DFT results

Formula; Space group; Method; Remark; Result
MnTa3S6; P6_322; r2SCAN; metallic, and in good metals electrons carry most of the heat; "B/G ratio 1.45; longitudinal wave velocity 4.64 km/s; shear sound velocity 2.78 km/s; average speed of sound 3.08 km/s; characteristic Debye temperature Θ 348 K; minimum phonon thermal conductivity 0.82 W/(m·K)"
FeRu4Al3; P4/mmm; r2SCAN; -; "shortest Fe–Ru bond length 2.57 Å; shortest Ru–Al bond length 2.57 Å"
ScAl3Ge3; R-3; r2SCAN; -; "imaginary dielectric function ε2 (interband only) at 0.5 eV 4.1; imaginary dielectric function ε2 (interband only) at 0.75 eV 6.4; imaginary dielectric function ε2 (interband only) at 1 eV 12; imaginary dielectric function ε2 (interband only) at 1.25 eV 20; imaginary dielectric function ε2 (interband only) at 1.5 eV 19; imaginary dielectric function ε2 (interband only) at 2 eV 19"
La2Ag2Ti3O10; I4/mmm; r2SCAN; -; enthalpy of formation -2.93 eV atom⁻¹
Sc3NiIn; P6_3/mmc; r2SCAN; -; "plasma frequency 2.27 eV; rms band velocity at the Fermi level 3.06 ×10⁵ m/s; ρ·λ 30.7 ×10⁻¹⁶ Ω m²; minimum plasma energy ħω_p 1.90 eV; maximum plasma frequency 2.87 eV; ρ × λ (best axis) 20.1 ×10⁻¹⁶ Ω m²"
Ti4Sb2N; I4/mmm; r2SCAN; -; "⟨V_Bader⟩(Ti) 11.4 Å^3; ⟨V_Bader⟩(Sb) 32.1 Å^3; ⟨V_Bader⟩(N) 11.2 Å^3"
C12H22N4O2; Fdd2; r2SCAN+rVV10; -; "E above hull 184 meV/atom; cohesive energy Ec 4.39 eV atom⁻¹; volumetric mass density 1.27 g/cm^3"
TaCrP; P4/nmm; r2SCAN; -; "plasma frequency 3.17 eV; rms band velocity at the Fermi level 3.78 ×10⁵ m/s; ρ·λ 19.0 ×10⁻¹⁶ Ω m²; minimum plasma energy ħω_p 2.60 eV; maximum plasma frequency 3.42 eV; ρ × λ (best axis) 16.3 ×10⁻¹⁶ Ω m²"
MgTiN2; I4_1/amd; r2SCAN + SOC; -; "hole-band spin splitting 0.00 meV; valence-band spin-splitting constant 0.00 eV Å; spin-splitting energy ΔE (CB) 0.00 meV; spin-splitting parameter α of the conduction band 0.00 eV Å"
Fe4Ni15Pt; P4/mmm; r2SCAN; -; density of electronic states at εF 0.71 per eV per atom
PtSnS4; P2/m; r2SCAN+rVV10; -; K0 43 GPa
Al4Sb2O9; Pbam; HSE06; -; calculated bandgap 4.13 eV
K2SnS2; P2_1/c; r2SCAN+rVV10; -; "potassium 3p occupation number per atom 6.0; mean energy of the filled potassium 3p states measured from the valence band edge -13.79 eV; tin 5s occupation number per atom 1.6; mean energy of the filled tin 5s states measured from the valence band edge -5.67 eV; tin 5p occupation number per atom 2.0; sulfur 3p occupation number per atom 5.0"
Na2NiMnO4; P2/m; r2SCAN+U; -; "absolute difference between majority- and minority-spin VBM energies 0.92 eV; E_CBM(opposite spin) − E_CBM 0.91 eV"
AgCuZnSnTe4; I-4; r2SCAN+rVV10; -; "B/G ratio 2.66; longitudinal wave velocity 3.54 km/s; shear sound velocity 1.77 km/s; average speed of sound 1.99 km/s; characteristic Debye temperature Θ 191 K; minimum phonon thermal conductivity 0.41 W/(m·K)"
WPt; Pmma; r2SCAN; -; "imaginary dielectric function ε2 (interband only) at 0.5 eV 41; imaginary dielectric function ε2 (interband only) at 0.75 eV 34; imaginary dielectric function ε2 (interband only) at 1 eV 32; imaginary dielectric function ε2 (interband only) at 1.25 eV 36; imaginary dielectric function ε2 (interband only) at 1.5 eV 28; imaginary dielectric function ε2 (interband only) at 2 eV 24"